Calculated properties

When an O atom (bonded to 2 Ga and 1 Zn; 3.78 Å from the defect) at an O vacancy (charge 0; the missing O was bonded to 1 In, 1 Ga and 1 Zn; nearest metals Ga at 1.5 Å, In at 1.9 Å, Zn at 2.2 Å, Ga at 3.3 Å and Ga at 3.4 Å) in amorphous InGaZnO4 with a low mass density of 4.75 g cm⁻³ is calculated with HSE06 on r2SCAN geometries (remark: such values missed their lab check; a learned potential made the glass), the quadrupole coupling C_Q of ¹⁷O is 4.46 MHz.
We ran LAK on r2SCAN geometries on an O atom (bonded to 2 Ga and 1 Zn; 2.48 Å from the defect) at interstitial H (charge -1; as a hydroxyl; nearest metals Ga at 2.3 Å, In at 2.4 Å, In at 2.4 Å, Zn at 2.5 Å and Ga at 2.5 Å) in In-Ga-Zn oxide (amorphous, 2:2:1 metal atomic ratio) (remark: such values missed their lab check; a learned potential made the glass; it may ionize in a larger cell; metals trap two of the electrons, and in HSE06 such forms are almost never as stable as charge +1) and found that its quadrupole coupling C_Q of ¹⁷O is 5.17 MHz.
We ran r2SCAN on an O atom (bonded to 3 Ga; 2.97 Å from the defect) at an O vacancy holding one H (charge -1; as H on metal; the missing O was bonded to 3 Ga; nearest metals Ga at 1.6 Å, Ga at 1.6 Å, Ga at 2.1 Å, Ga at 3.3 Å and Ga at 3.4 Å) in amorphous Ga2O3 (remark: such values missed their lab check; a learned potential made the glass; metals trap two of the electrons, and in HSE06 such forms are almost never as stable as charge +1) and found that its quadrupole coupling C_Q of ¹⁷O is 5.71 MHz and its field-gradient asymmetry η is 0.65.
When an O atom (bonded to 2 In and 1 Ga; 3.42 Å from the defect) at an O vacancy (charge 0; the missing O was bonded to 3 In and 1 Zn; nearest metals Zn at 1.7 Å, In at 1.8 Å, In at 2.2 Å, In at 2.6 Å and Zn at 3.5 Å) in In-Ga-Zn oxide (amorphous, 2:1:1 metal atomic ratio) is calculated with r2SCAN (remark: such values missed their lab check; a learned potential made the glass), the quadrupole coupling C_Q of ¹⁷O is 4.98 MHz and the field-gradient asymmetry η is 0.32.
When an O atom (bonded to 1 Ga and 3 Zn; 2.57 Å from the defect) at interstitial H (charge -1; as H on metal; nearest metals Zn at 1.7 Å, Ga at 1.7 Å, Zn at 2.3 Å, Zn at 2.7 Å and Ga at 3.1 Å) in In-Ga-Zn oxide (amorphous, 4:1:1 metal atomic ratio) is calculated with r2SCAN (remark: such values missed their lab check; a learned potential made the glass; usually not the lowest form at this charge), the quadrupole coupling C_Q of ¹⁷O is -1.55 MHz and the field-gradient asymmetry η is 0.62.
We ran HSE06 on r2SCAN geometries on an O atom (bonded to 2 In and 2 Zn at 2.01 to 2.13 Å) in In-Zn-O in the amorphous phase (In:Zn at. ratio 1:3) (defect-free quenched configuration #3) (remark: such values missed their lab check; a learned potential made the glass) and found that its quadrupole coupling C_Q of ¹⁷O is 3.08 MHz.
When an O atom (bonded to 4 In; 3.26 Å from the defect) at interstitial H (charge +1; as a hydroxyl; nearest metals Ga at 2.4 Å, In at 2.7 Å, Ga at 2.8 Å, In at 2.9 Å and In at 3.1 Å) in In-Ga-O in the amorphous phase (In:Ga at. ratio 1:1) is calculated with LAK on r2SCAN geometries (remark: such values missed their lab check; a learned potential made the glass; includes a lasting rearrangement of the glass), the quadrupole coupling C_Q of ¹⁷O is 1.41 MHz.
We ran LAK on r2SCAN geometries on an O atom (bonded to 2 In, 1 Ga and 1 Zn; 3.20 Å from the defect) at an O vacancy (charge +2; the missing O was bonded to 2 In and 2 Zn; nearest metals Zn at 2.1 Å, In at 2.1 Å, In at 2.5 Å, Zn at 2.7 Å and Zn at 3.3 Å) in In-Ga-Zn oxide (amorphous, 1:1:2 metal atomic ratio) (remark: such values missed their lab check; a learned potential made the glass) and found that its quadrupole coupling C_Q of ¹⁷O is 3.80 MHz.